{"formula": "In₅AsSb₄", "sg": "Cmmm", "xc": "DFT (r2SCAN)", "density of states within about 0.2 eV of the Fermi energy [states/eV per atom]": 0.439}
{"formula": "Eu₂MnH₆", "sg": "P3̄m1", "xc": "DFT (r2SCAN)", "remark": "doubtful: it relaxed to a cell whose proportions differ from the given one's by over 8%", "density of states within about 0.2 eV of the Fermi energy [states/eV per atom]": 0.374, "degree of spin polarisation around EF [%]": 3.32, "maximum spin magnetic moment on a single atom [μB]": 6.587}
{"formula": "GeSc₂HfO₆", "sg": "P6̄m2", "case": "constrained to the CdSc₂HfO₆ lattice", "xc": "DFT (r2SCAN)", "density of states within about 0.2 eV of the Fermi energy [states/eV per atom]": 0.108}
{"formula": "FeCoSe3", "sg": "Cmc21", "xc": "DFT (r2SCAN)", "remark": "doubtful", "density of states within about 0.2 eV of the Fermi energy [states/eV per atom]": 0.372}
{"formula": "Co₄Pt₃", "sg": "I4/mmm", "xc": "DFT-LDA", "density of states within about 0.2 eV of the Fermi energy [states/eV per atom]": 1.089, "degree of spin polarisation around EF [%]": -45.21, "maximum spin magnetic moment on a single atom [μB]": 1.751}
{"formula": "Ru4RhNi", "sg": "P3m1", "xc": "AM05", "density of states within about 0.2 eV of the Fermi energy [states/eV per atom]": 1.044}
{"formula": "LaB₆", "sg": "Pm3̄m", "xc": "rSCAN", "density of states within about 0.2 eV of the Fermi energy [states/eV per atom]": 0.124}
{"formula": "NbNiSi₃", "sg": "Cmmm", "case": "under uniaxial strain of +0.8% in the [001] direction", "xc": "DFT-LDA", "density of states within about 0.2 eV of the Fermi energy [states/eV per atom]": 0.502}
{"formula": "WMo₈", "sg": "I4/mmm", "xc": "HISS", "density of states within about 0.2 eV of the Fermi energy [states/eV per atom]": 0.378}
{"formula": "Mn₂Pt₅Co", "sg": "P3m1", "case": "biaxially strained by +3% in the (0001) plane, cell otherwise fixed", "xc": "MS0", "density of states within about 0.2 eV of the Fermi energy [states/eV per atom]": 0.731, "degree of spin polarisation around EF [%]": 27.87, "maximum spin magnetic moment on a single atom [μB]": 4.048}
{"formula": "FeCo₂Ni", "sg": "P4/mmm", "case": "constrained to the WCo₂Ni lattice", "xc": "MS1", "density of states within about 0.2 eV of the Fermi energy [states/eV per atom]": 0.710, "Fermi velocity averaged over the Fermi surface [10⁵ m/s]": 4.175, "degree of spin polarisation around EF [%]": -62.18, "maximum spin magnetic moment on a single atom [μB]": 2.906}
{"formula": "Zr₂MoSi₂", "sg": "P4/mbm", "xc": "PBEsol+SOC", "density of states within about 0.2 eV of the Fermi energy [states/eV per atom]": 0.368}